Simulation summary

compound; space group; method; result
Pd2SrAs2; I4/mmm; r2SCAN; "interband part of Im ε(ω) at a photon energy of 0.5 eV 76; interband part of Im ε(ω) at a photon energy of 0.75 eV 25; interband part of Im ε(ω) at a photon energy of 1 eV 15; interband part of Im ε(ω) at a photon energy of 1.25 eV 12; interband part of Im ε(ω) at a photon energy of 1.5 eV 9.6; interband part of Im ε(ω) at a photon energy of 2 eV 7.5"
Al4Ca; I4/mmm; r2SCAN; "interband part of Im ε(ω) at a photon energy of 0.5 eV 25; interband part of Im ε(ω) at a photon energy of 0.75 eV 15; interband part of Im ε(ω) at a photon energy of 1 eV 19; interband part of Im ε(ω) at a photon energy of 1.25 eV 24; interband part of Im ε(ω) at a photon energy of 1.5 eV 23; interband part of Im ε(ω) at a photon energy of 2 eV 34"
Sn2CdCe; P4/mmm; r2SCAN; "interband part of Im ε(ω) at a photon energy of 3 eV 12; interband part of Im ε(ω) at a photon energy of 5 eV 7.3"
FeSrF6; R-3m; r²SCAN+U; "interband part of Im ε(ω) at a photon energy of 3 eV 0.57; interband part of Im ε(ω) at a photon energy of 5 eV 1.7"
CrCoRh2; Pmmm; r2SCAN; "interband part of Im ε(ω) at a photon energy of 3 eV 20; interband part of Im ε(ω) at a photon energy of 5 eV 6.3"
ZrMn4P2; P42/mnm; r2SCAN; "interband part of Im ε(ω) at a photon energy of 0.5 eV 65; interband part of Im ε(ω) at a photon energy of 0.75 eV 43; interband part of Im ε(ω) at a photon energy of 1 eV 37; interband part of Im ε(ω) at a photon energy of 1.25 eV 29; interband part of Im ε(ω) at a photon energy of 1.5 eV 26; interband part of Im ε(ω) at a photon energy of 2 eV 23"
AuPd2Sr5; I4/mcm; r2SCAN; "interband part of Im ε(ω) at a photon energy of 0.5 eV 51; interband part of Im ε(ω) at a photon energy of 0.75 eV 31; interband part of Im ε(ω) at a photon energy of 1 eV 25; interband part of Im ε(ω) at a photon energy of 1.25 eV 19; interband part of Im ε(ω) at a photon energy of 1.5 eV 17; interband part of Im ε(ω) at a photon energy of 2 eV 12"
Al3Ba4Si5; P-6m2; r2SCAN; "interband part of Im ε(ω) at a photon energy of 0.5 eV 14; interband part of Im ε(ω) at a photon energy of 0.75 eV 16; interband part of Im ε(ω) at a photon energy of 1 eV 15; interband part of Im ε(ω) at a photon energy of 1.25 eV 15; interband part of Im ε(ω) at a photon energy of 1.5 eV 11; interband part of Im ε(ω) at a photon energy of 2 eV 8.7"